At the DFT (PBEsol) level, Bi segregated at the Σ9 (221)[1-10] symmetric tilt grain boundary in fcc Cu (one solute atom per 0.77 nm²) (remark: the same calculation in r2SCAN missed its lab check) shows an E<sub>seg</sub> at the most favorable segregation site, relative to a substitutional site in bulk Cu (negative if bound) of -0.69 eV.